4H-silicon carbide, F_C center, polytype 4H, h site of the C sublattice, charge q = +1, relaxed geometry with off-site F; r²SCAN + T-matrix (remark: not checked against measurements; the defect's scattering is probably a little low; a charged defect's resonance can depend on the cell's size); lowest resonant phonon-scattering frequency (sharp or broad, from the scattering phase shifts) 4.0 THz